Ti3Au4Al in I4/mmm, (100) surface, 4.4 Å film | HSE06 (remark: doubtful) | workfunction 4.3 eV
FMnS5 in P1, #1, sheet, 2-layer-thick film | LDA (remark: doubtful) | workfunction 5.5 eV
Ge2MoSi2W(110) surface in P4/mmm, #123, film thickness 6.9 Å | PBEsol | workfunction 4.4 eV
Ag4CuS2(0001) surface in R-3m, #166, film thickness 14.2 Å | PBEsol | workfunction 4.6 eV
marcasite FeS2 in Pnnm, (100) surface, 6.6 Å film | r2SCAN (remark: doubtful) | workfunction 4.8 eV
Pd4RhY5(101) surface in P4/mmm, #123, film thickness 6.8 Å | vdW-DF3-opt2 | workfunction 3.8 eV
PtSnNb2S8 in Pm, sheet, 2 layers | HSE06 | workfunction 6.0 eV
Sc4FeBi in C2/c, (001) surface, 7.7 Å film | HSE06 | workfunction 3.3 eV
Pd5S2(001) surface in C2/c, #15, film thickness 5.3 Å | HSEsol | workfunction 5.6 eV
Pt4Sn(110) surface in I4/m, #87, film thickness 8.9 Å | r2SCAN | workfunction 4.9 eV
MgRhNiIn in F-43m, (110) surface, 4.4 Å film | r2SCAN+rVV10 | workfunction 4.0 eV
PdAuIn2, (110) film, about 12 Å thick, with Cu for the outermost In | r2SCAN | workfunction 4.8 eV
Ge3La2Mg6, (10-10) film, thickness ≈ 7 Å, indices referred to the ordered cell, Sn substituted for the outermost Ge | LDA | workfunction 4.0 eV
Au2Ba8P(110) surface in C2/m, #12, film thickness 15.9 Å | PBEsol | workfunction 2.3 eV
Ni5GeAs2, (001) film, about 11 Å thick (on the ordered crystal's own axes), with Sb for the outermost As | PBEsol | workfunction 4.6 eV
LuPtSn(10-10) surface in P-62m, #189, film thickness 19.1 Å | HISS | workfunction 3.6 eV
AgBaZn2(11-20) surface in R3m, #160, film thickness 9.0 Å | HSE06 | workfunction 3.0 eV
Ru3Sc4Si(110) surface in P4/mmm, #123, film thickness 9.1 Å | SG4 | workfunction 4.1 eV
Hf2CoSn in P21/m, (100) surface, 16.3 Å film | HSEsol | workfunction 4.4 eV
Au2CuNi3Sn6(10-10) surface in P-31m, #162, film thickness 6.1 Å | PBEsol | workfunction 4.4 eV
AuIn2La3MgPt2(110) surface in Amm2, #38, film thickness 8.0 Å | PBEsol | workfunction 3.2 eV
Cu4Y3Zn2(010) surface in C2/m, #12, film thickness 6.4 Å | vdW-DF3-opt2 | workfunction 3.9 eV
CoPt3(11-20) surface in R-3m, #166, film thickness 6.8 Å | optB88-vdW | workfunction 4.9 eV
Fe3Co3Pt2Ni2 in P4mm, (110) surface, 5.9 Å film | r2SCAN | workfunction 5.0 eV